At the DFT (PBEsol) level, Nb(Rh) (q = 0) in tetragonal Nb3Rh (P4/mmm) (32-atom cell, Nb-rich) shows a defect formation enthalpy ΔHf of -0.47 eV.
According to PET-MAD-S 1.6+D3(BJ) (machine-learned potential), tetragonal AuBr4Cl2Cs2Cu (I4/mmm) has a lowest zone-center optical phonon frequency (negative if imaginary) of 22.40 cm^-1.
According to BEEF-vdW, trigonal Co2IrTi3(10-10) (P-3m1) (7.3 Å film) (remark: doubtful) has a maximum site-projected spin moment of 0.728 μ_B.
At the r2SCAN meta-GGA level, cubic Ga3Y (Pm-3m) shows a DOS near EF (about ±0.2 eV) of 0.384 states/eV per atom and a ⟨vF⟩ of 8.062 10⁵ m/s.
According to DFT-LDA, the (101) surface of Mg2PdSn2 (I41/amd) (9.1 Å film) has a DOS near EF (about ±0.2 eV) of 0.222 states/eV per atom.
According to DFT (PBEsol), hexagonal As2BaHf(11-20) (P6_3/mmc) (4.0 Å film) has a theoretical Eg^dir of 0.870 eV.
According to HSE06 hybrid DFT, orthorhombic Ag2AlAu6 (Immm) has a DOS near EF (about ±0.4 eV) of 0.260 states/eV per atom.
At the DFT (PBEsol) level, Si(P) (site 2 of 4) in orthorhombic AlAs3Ga6P4 (Imm2) (1 in 8) shows a substitutional energy of 1.58 eV.
According to PET-OMat-S (machine-learned potential), a neutral B-on-Ga antisite in GaAlBP3 (P3m1) (54-atom cell, from the pure elements) has a defect formation enthalpy ΔHf of 0.26 eV.
According to MACE-MPA-0 (machine-learned potential), As(Sb) (q = 0) (site 3 of 5) in triclinic As2In7Sb5 (P1) (42-atom cell, from the pure elements) has a defect formation enthalpy ΔHf of -0.20 eV.
According to r2SCAN meta-GGA, rhombohedral FeNiO6Ti2 (R3) has a density of 4.995 g cm⁻³, an average nearest-neighbor distance of 1.921 Å, a lattice parameter a of 5.071 Å, a unit-cell edge length c of 13.72 Å, an average bond length from Ni to its 6 closest atoms of 2.066 Å and an average bond length from Fe to its 6 closest atoms of 2.097 Å.
At the DFT (PBEsol) level, Na(In) in A15 InNb3 (1 in 8) shows a DOS near EF (about ±0.4 eV) of 1.296 states/eV per atom.
At the DFT-LDA level, Mn2Pt10AsP (I4/mmm) shows a cell volume per atom of 14.8 Å³ per atom.
According to r2SCAN meta-GGA, hexagonal AuC2SV4 (P-6m2) has a cell volume per atom of 11.8 Å³ per atom.
At the PBEsol+DMFT level, HMnNiO3 (Cmc21) shows a largest screened d-shell local moment in the paramagnetic phase of 3.902 μ_B and a highest instantaneous on-site magnetic moment of the d electrons of 3.980 μ_B.
At the r2SCAN meta-GGA level, Sb substituting for Ge in Sc3GeTe2 (C2/c) (1 in 6) shows a lattice parameter a of 7.156 Å, a b of 12.25 Å, a unit-cell edge length c of 7.070 Å, a ⟨d⟩ from the doped site to its 6 NNs of 2.919 Å and a ΔV_atom/V_atom of 1.094 %.
According to EAM (force field), Pt7Ag2 (P-31m) has a cell volume per atom of 15.1 Å³ per atom.
According to r2SCAN meta-GGA, Bi(W) in tetragonal Cr2VW (P4/mmm) (1 in 8) has a DOS near EF (about ±0.4 eV) of 0.733 states/eV per atom.
According to vdW-DF3-opt2, orthorhombic Ag5Cu (Amm2) has a DOS near EF (about ±0.4 eV) of 0.280 states/eV per atom.
According to r2SCAN+D3(BJ)-ATM, K(i) (q = 0) in trigonal Cl6GeKV (P312) (27-atom cell) has a theoretical largest energy gap near the Fermi level of 1.587 eV and a theoretical energy gap between occupied and unoccupied states of 0.000 eV.
At the r2SCAN+rVV10 level, Cr(Hf) in CdI2-type HfS2 (1 in 9) shows a lattice parameter a of 3.610 Å, a unit-cell edge length c of 5.759 Å, a ⟨d⟩ from the doped site to its 6 NNs of 2.451 Å and a ΔV_atom/V_atom of -3.159 %.
According to WC, monoclinic Li2O3Ti(010) (C2/c) (12.8 Å film) has a theoretical Eg^dir of 1.894 eV.
At the r2SCAN+SOC level, triclinic Re2Si16Ta9 (P1) (far pair) shows a DOS near EF (about ±0.4 eV) of 0.356 states/eV per atom.
At the DFT (PBEsol) level, CdSn5Se6 (C2/m) shows a lowest zone-center optical phonon frequency (negative if imaginary) of 41.14 cm^-1.
According to DFT-LDA, the (100) surface of IrPtNi2Al4 (I4mm) (10.1 Å film) (remark: doubtful: it includes the strain energy of another functional's geometry) has an E_surf of 1.82 J m-2.
According to MACE-MPA-0 (machine-learned potential), Ir(Ta) (q = 0) in monoclinic IrO4Ta (C2/m) (48-atom cell, from the pure elements) has a defect formation enthalpy ΔHf of 7.91 eV.
According to r2SCAN+rVV10, V(N) (q = 0) in cubic AuNTi3 (Pm-3m) (35-atom cell) has a DOS near EF (about ±0.4 eV) of 0.709 states/eV per atom, a spin polarization P close to the Fermi level of 28.36 %, a total spin moment ms of the cell of 8.32 μ_B and a maximum site-projected spin moment of 0.661 μ_B.
At the r2SCAN meta-GGA level, O(N) in rhombohedral NPdV3 (R-3m) (1 in 7) shows a substitutional energy of -1.05 eV.
At the r2SCAN-L level, rhombohedral LaRh6Se8 (R-3) shows a DOS near EF (about ±0.4 eV) of 0.464 states/eV per atom.
At the SevenNet-l3i5 (machine-learned potential) level, trigonal Ag2CoRu (P-3m1) shows a G_VRH of 34.71 GPa, an isotropic Young's modulus in the Voigt–Reuss–Hill (VRH) scheme of 96.58 GPa, a single-crystal elastic constant C11 of 239.5 GPa, a single-crystal elastic constant C12 of 164.0 GPa, a single-crystal elastic constant C13 of 80.06 GPa and a single-crystal elastic constant C33 of 223.4 GPa.
At the vdW-DF2 level, rhombohedral MoV4(0001) (R-3m) (13.0 Å film) shows a DOS near EF (about ±0.2 eV) of 1.516 states/eV per atom.
According to HSE06 hybrid DFT, tetragonal Ge2NbRu3(110) (P4/mmm) (4.2 Å film) has a theoretical band-gap energy of 0.00 eV.